First-principles data

* clean (10-10) surface of GaN, C atom (bonded to H and 2 C, and to Ga of the surface) of intact adsorbed Pt(MeCp)Me3, coverage 1.01 per nm²: r2SCAN ΔSCF on r2SCAN+rVV10 geometries (remark: not checked against measurements; partly dissociated, with a bond stretched by over 18%; at best metastable, as a reacted form is lower) core-level C 1s binding-energy shift (relative to C bonded to H, 2 C and Pt in gaseous Pt(MeCp)Me3, 1.41, 1.43 and 2.33 Å from its heavy neighbours) -1.24 eV, initial-state part of the C 1s shift (relative to C bonded to H, 2 C and Pt in gaseous Pt(MeCp)Me3, 1.41, 1.43 and 2.33 Å from its heavy neighbours) -0.04 eV, final-state (screening) part of the C 1s shift (relative to C bonded to H, 2 C and Pt in gaseous Pt(MeCp)Me3, 1.41, 1.43 and 2.33 Å from its heavy neighbours) -1.20 eV
* Fe_3 cluster on monolayer WS2, lowest form found, unreacted with the surface: r2SCAN+rVV10 (remark: this method missed its lab check; rests on an intact structure that is metastable against reacting with the surface; the flat form isn't level) average adatom–adatom binding energy per atom of the cluster, isolated-adatom reference (positive = attractive) 0.59 eV, detachment energy of one atom to an isolated adatom 1.31 eV, energy per atom above the bulk-metal reference 2.65 eV, cluster binding energy per atom with respect to atoms in vacuum (> 0 if bound) 2.24 eV
* hexagonal La2O3, Ti(La), charge +2, spin 1/2, about Cs symmetry, nucleus: Ti with 4 O at 1.82 to 1.84 Å, part of the defect, 3.32 Å from the atom with the most spin: HSE06 (remark: not checked against measurements) ⁴⁷Ti QCC 54.6 MHz, asymmetry parameter η 0.22
* reaction Al(C2H5)* + H* → Al* + C2H6* on Al-terminated D023-ZrAl3(110): RPBE//rev-vdW-DF2 (remark: this method puts whole depositions too far uphill) energy change of the surface reaction, each species adsorbed on its own -0.19 eV
* pristine Cu(111), Co atom (in C4CoO4; bonded to 4 C, and to 3 Cu of the surface; one of 2 alike) of reacted Co2(CO)8 (split into 2 × C4CoO4 (on Cu)), coverage 1.14 per nm²: r2SCAN on r2SCAN+rVV10 geometries (remark: other products may be lower) Bader atomic charge q(Co) in the electronic ground state 0.47 e, net Bader charge of the core-ionized cobalt atom, core-hole charge included 0.36 e, extra electrons in the adsorbate's Bader volumes with the core hole relative to the ground state (overestimate of charge transfer) 0.86
* third intermediate in the aqueous cleavage of the Si-O bond of Si(OSiH3)2(OH)-OH (a cluster model of SiO2) by HF2⁻ with NH4⁺, 3 further explicit waters, etchant at 1 mol/L, its parts already together, associative path; at this point: adduct: ωB97M-V/SMD//B3LYP-D4 Si-O WBO (bond to leaving group) 0.41, central Si atomic charge (IAO) 1.90 e, net atomic charge of the leaving O from IAO population analysis -0.72 e, Wiberg bond index (WBI) for the new Si-F bond 0.49
* shorted PbZr0.5Ti0.5O3-based FeCAP (P4mm phase, (001) orientation) with Al(001) electrodes, 16 cation planes thick, ending in (Zr,Ti)O2 below and PbO above, ordered alloy, fcc Al strained to fit the film, abrupt single-domain model, polarized away from the top interface, planes counted from the interface that the polarization points away from: r2SCAN+rVV10 (remark: not checked against measurements) out-of-plane polar off-centering of cations relative to anions in cation plane 13 0.45 Å, out-of-plane polar off-centering of cations relative to anions in cation plane 14 0.34 Å, out-of-plane polar off-centering of cations relative to anions in cation plane 15 0.41 Å, out-of-plane polar off-centering of cations relative to anions in cation plane 16 0.41 Å
* α-quartz SiO2 [P3221], S on O's site next to Sn on Si's site, charge +3, spin 1/2, about C1 symmetry, nucleus: O with 1 S at 1.55 Å and 1 Si at 1.75 Å, 1.55 Å from the atom with the most spin: DD-PBE0 on HSE06 geometries isotropic hyperfine parameter a for ¹⁷O -24.4 MHz, axial component of the ¹⁷O hyperfine tensor, (A∥ − A_iso)/2 -25.3 MHz, ¹⁷O quadrupole coupling constant -8.46 MHz, net spin within the atom's Voronoi cell 0.136 electrons
* clean m-HfO2(-111), Si atom (in Br3Si; bonded to 3 Br, and to O of the surface) of reacted SiBr4 (split into Br3Si (on Hf and O) and Br (on Hf)), coverage 0.76 per nm²: HSE06 ΔSCF on r2SCAN+rVV10 geometries (remark: its lab check passed, but had no case like this; other products may be lower) Si 2p3/2 core ionization energy (relative to the vacuum level of the surface with no adsorbate, calibrated using one experimental peak) 108.81 eV
* amorphous indium-zinc oxide (5:1 In:Zn), O atom (of a hydroxyl; neighbours In at 2.26 Å (which has 5 O), In at 2.26 Å (6 O), In at 2.30 Å (5 O); H at 1.020 Å; 1.02 Å from the defect) at interstitial H (charge +1; as a hydroxyl; nearest metals In at 2.6 Å, In at 2.6 Å, In at 2.6 Å, In at 2.8 Å and Zn at 2.8 Å), 1 eV broadening, energy scale calibrated to ZnO's measured peak: r2SCAN with a full core hole (remark: not checked against measurements; a learned potential made the glass; includes a lasting rearrangement of the glass) σ_peak (O K-edge absorption, 1st of 3 peaks) 0.74 Mb, σ_peak (O K-edge, 2nd of 3 peaks) 1.35 Mb, oxygen K-edge X-ray absorption cross section at peak 3 of 3 0.34 Mb
* the reaction SiH3SiH* → SiH3* + SiH* on Ni/Si-terminated NiSi(010) (axes b < a < c): harmonic transition-state theory on r2SCAN+rVV10//rev-vdW-DF2 (remark: the same calculation in rev-vdW-DF2 missed its lab check on barriers; a pose with a barely broken bond is lower; the saddle has no imaginary mode on a rigid slab; the saddle is mainly another motion than the bond's breaking) log10 of the reverse rate constant in s⁻¹ at 300 °C, per site at unit coverages 7.6
* interstitial oxygen near the Si2N2O/Si(001) heterointerface, 0.6 Å into the Si from interface 2, bonded to 2 Si at charge 0, bonded to 2 Si at charge -2: HISS (remark: one site in one model; one charge is only metastable; the defect moves or rebonds away from this site; the same calculation in HSE06 missed its lab check) 0/-1 trap level above the silicon valence band edge 4.68 eV
* In-Ga-Zn oxide (amorphous, 3:2:1 metal atomic ratio), In atom (bonded to 4 O; to 5 O without the defect; 2.41 Å from the defect) at an O vacancy with one H 2.0 Å away (charge -1; as H on metal; the missing O was bonded to 3 In and 1 Ga; the metals nearest to the vacant site are Ga at 1.8 Å, In at 1.8 Å, In at 2.2 Å, In at 2.4 Å and Ga at 3.8 Å): LAK on r2SCAN geometries (remark: such values missed their lab check, which had only other elements; a learned potential made the glass; it may ionize in a larger cell; metals trap two of the electrons, and in HSE06 such forms are almost never as stable as charge +1) nuclear quadrupole interaction constant C_Q(¹¹⁵In) 182 MHz
* ceria (CeO2) [Fm-3m], Re on Ce's site: r2SCAN with HSE06 band edges ZPL energy for hole capture by the +2 charge state 2.12 eV, Franck–Condon relaxation energy on hole trapping by the +2 charge state 0.52 eV, average phonon energy for hole capture in charge state +2 75 meV, classical barrier ΔEb for non-radiative hole capture in the +2 charge state 1.24 eV, FWHM at 300 K of the luminescence from hole capture by a centre of charge +2 0.49 eV
* substitutional Ga on the Ru site in amorphous Ru72B28, mean over sites: PBEsol on r2SCAN geometries (remark: not checked against measurements; a learned potential made the glass; some hops differ from the host atom's; sites were chosen for an easy hop of the host's atom) defect-pair binding energy with a neighbouring V_Ru (positive: attractive, negative: repulsive) 0.29 eV
* otherwise clean GaSb(110) surface, reaction C2H5* + H* → C2H6(g) (recombinative desorption) at two bonded surface atoms (Ga-C2H5 and Sb-H), 1.58 nm² cell: transition-state theory on HSE06-D3(BJ)//r2SCAN+rVV10 (remark: r2SCAN+rVV10 missed its lab check on barriers) base-10 logarithm of the barrier-crossing rate constant in s⁻¹ at 400 °C 2.8, base-10 logarithm of the barrier-crossing rate constant in s⁻¹ at 550 °C 4.7, base-10 logarithm of the barrier-crossing rate constant in s⁻¹ at 700 °C 5.9
* interstitial H in amorphous In-Ge oxide (In:Ge = 5:1), 155-atom sample no. 4, Fermi level at the conduction band minimum, against ½H2: HISS (remark: a learned potential made the glass; not checked against measurements; includes a lasting rearrangement of the glass) minimum E_form over sites (q = -1, hydroxyl next to 2 trapped electrons) -0.46 eV
* amorphous InGa3Zn2O8 capped with amorphous Al2O3, O atom (bonded to 1 Al at 1.81 Å, 1 Ga at 1.82 Å and 1 In at 2.24 Å; 1.9 Å from the defect's centre; 0.6 Å into the amorphous InGa3Zn2O8 from the interface) at an O vacancy (charge +2; 0.2 Å into the amorphous InGa3Zn2O8 from the interface) in a stack: HSE06 (remark: one small model of the interface; includes a wider rearrangement of the stack) ground-state IAO charge of O -0.83 e
* gaseous Zr(NMe2)3(OSiH3), name: tris(dimethylamido)(siloxo)zirconium: B2GP-PLYP-D3(BJ)//ωB97X-D3(BJ) (remark: not checked against measurements; the ion is at best metastable) EA_ad -0.44 eV, first VDE of the corresponding monoanion 0.59 eV
* hydroxylated rutile SnO2(110) at terminal and bridging OH coverages of 4.7 and 4.7 per nm², reaction O-Sn(iPr)(NMe2)2* + H2O → O-Sn(iPr)(NMe2)(OH)* + HNMe2 (co-reactant's ligand exchange; following O-H* + Sn(iPr)(NMe2)3 → O-Sn(iPr)(NMe2)2* + HNMe2; the grafted Sn is bonded to one O of the surface), 1.29 nm² cell: rev-vdW-DF2//r2SCAN+rVV10 (remark: not checked against measurements; other bonds change too; sensitive to the slab's thickness) energy change on going from the separated reactants to the separated products -0.28 eV, reaction energy ΔE, separated reactants → adsorbed products (before desorption) -0.91 eV, desorption energy of the gaseous product 0.63 eV
* monoclinic ZrO2 [P21/c], Be on Zr's site, net spin 0 μB at charge 0 and 1 μB at charge -1, in a metastable form at charge 0: DD-r2SCAN (remark: it has rearranged away from the named sites; the same atoms are lower as another defect; a lower electronic state was found; one charge is never the lowest (negative U); such values missed their lab check) energy released on relaxing charge state 0 from the equilibrium geometry of charge state -1 to its own 2.42 eV, Huang–Rhys factor S for relaxation in charge state 0 from the geometry of charge state -1 38, effective phonon energy at charge 0, 0/-1 configuration coordinate 62 meV, effective phonon energy at charge -1, 0/-1 configuration coordinate 37 meV
* Si dangling bond (backed by three O) with added O near the interface of SiO2 on Si(110), 4.3 Å into the amorphous SiO2 from interface 2: HISS (remark: one site in one model; a lower structure may be missing; the same calculation in HSE06 missed its lab check) 0/-1 trap level above the silicon valence band edge 0.28 eV
* ordered Hf0.5Zr0.5O2 [Pc, #7], Si(Hf)–Si(Hf), polar orthorhombic phase, Hf and Zr in alternate (001) planes, charge -1, spin 1/2, about C1 symmetry, nucleus: Hf with 7 O at 2.01 to 2.27 Å, 3.42 Å from the atom with the most spin: HSE06 (remark: this charge is never the stable one) net spin within the atom's Voronoi cell 0.060 electrons, p-orbital spin population in the atom's PAW sphere 0.001 electrons, d-orbital spin population in the atom's PAW sphere 0.048 electrons
* Al(100) + 18.9 N/nm² (adsorbed on the bare surface), reaction NH3(g) → N(surface) + 3/2 H2(g), 1.27 nm² cell: r2SCAN+rVV10 (remark: this method missed its lab check; a rebuilt layer, which a real surface needn't reach) average reaction energy from zero to this coverage -1.45 eV
* Ru [P6_3/mmc, #194], migration of the argon interstitial, in the fastest direction, within the (001) plane: r2SCAN + harmonic transition-state theory (remark: not checked against measurements; the small cell strains the interstitial, raising its energy; the small cell strains the saddle, raising its energy; most of the impurity would be trapped at vacancies, so a measured diffusivity would be lower) log10 of the diffusion coefficient in m²/s at 100 °C -18.7, log10 of the diffusion coefficient in m²/s at 400 °C -13.3, log10 of the diffusion coefficient in m²/s at 800 °C -10.7, activation energy for diffusion from the Arrhenius slope at 400 °C 0.91 eV, log10 D0 (D0 in m²/s, T = 400 °C) -6.4
* 4H-SiC [P6_3mc, #186], N(C)–O(C), on the hexagonal site of C and the quasi-cubic site of C, net spin 0 μB at charge +1 and 1 μB at charge 0, in a metastable form at charge +1: DD-r2SCAN (remark: one charge is never the lowest (negative U)) total mass-weighted distortion ΔQ (+1/0) 2.95 amu^½ Å, maximum atomic displacement between charge states +1 and 0 0.59 Å
* In-Ga-Zn oxide (amorphous, 2:3:1 metal atomic ratio), O atom (neighbours Ga at 1.81 Å (which has 5 O), Ga at 1.83 Å (5 O), In at 2.09 Å (6 O)), defect-free, quenched sample 6, 1 eV broadening, energy scale calibrated to ZnO's measured peak: LAK with a full core hole on r2SCAN geometries (remark: not checked against measurements; a learned potential made the glass) σ_peak (O K-edge absorption, 1st of 4 peaks) 0.81 Mb, σ_peak (O K-edge, 2nd of 4 peaks) 0.65 Mb, oxygen K-edge X-ray absorption cross section at peak 3 of 4 0.88 Mb, O K-edge NEXAFS peak height (absolute cross section, 4th of 4 peaks) 0.78 Mb
* bare TiN(100), C atom (in C3H10NSi; bonded to 3 H and Si; one of 3 alike) of the adsorbed product of the step SiMe3(NHSiMe3) → SiMe3* + NHSiMe3*, coverage 0.86 per nm²: r2SCAN ΔSCF on r2SCAN+rVV10 geometries (remark: its lab check passed, but had no case like this; the program warned about the relaxation's electronic state; the product may have lower forms; the hole is probably overscreened in this small cell; a charge-transfer final state, so the main line may lie higher) C 1s binding energy (referenced to the Fermi level, calibrated to one measured line) 285.57 eV
* In-Ga-Zn oxide (amorphous, 10:1:1 metal atomic ratio), O atom (bonded to 2 In and 1 Ga; 3.40 Å from the defect) at an O vacancy (charge +2; the missing O was bonded to 2 In and 1 Zn; nearest metals Zn at 1.7 Å, In at 2.5 Å, In at 2.6 Å, In at 3.4 Å and In at 3.5 Å): r²SCAN (remark: such values missed their lab check; a learned potential made the glass) ¹⁷O quadrupole coupling constant (C_Q) 4.66 MHz, electric field gradient asymmetry parameter 0.54
* ordered In0.25Al0.75P [P-43m, #215], Ru(i), an ordered alloy, with the pure elements as reservoirs: HSE06 (remark: a lower state may be missing; a hybrid suits this metal reservoir poorly; not checked against measurements) defect formation energy at mid-gap 2.02 eV, favored charge state for the Fermi level at the gap center 1 e, defect formation energy ΔHD,q (q = +2, EF = EV) 0.10 eV, defect formation energy ΔHD,q (q = +1, EF = EV) 0.82 eV, defect formation energy ΔHD,q (q = 0, EF = EV) 2.07 eV, defect formation energy ΔHD,q (q = -1, EF = EV) 4.17 eV
* gaseous Co(tBu-dad)2⁻, triplet, anion of: bis(1,4-di-tert-butyl-1,4-diazabutadiene)cobalt: ωB97X-D3(BJ) net Hirshfeld charge on the Co atom 0.32 e, least positive Hirshfeld charge on one 1,4-di-tert-butyl-1,4-diazabutadiene ligand -0.93 e, most positive Hirshfeld charge on one 1,4-di-tert-butyl-1,4-diazabutadiene ligand -0.39 e, Co Hirshfeld spin population 2.51, lowest Hirshfeld spin population on one 1,4-di-tert-butyl-1,4-diazabutadiene ligand -0.76, highest Hirshfeld spin population on one 1,4-di-tert-butyl-1,4-diazabutadiene ligand 0.25
* bare Ir(111) surface, band of the Ir-H stretch of IrH bonded to 9 Ir (one mode per cell) at the reacting site after the step H2O → OH* + H* (H2O dissociates at a bond to H), 1.0 nm² cell: rev-vdW-DF2 (remark: not checked against measurements; the product may have lower forms) IR band intensity per simulation cell (electric field along the surface normal) 3.5 km/mol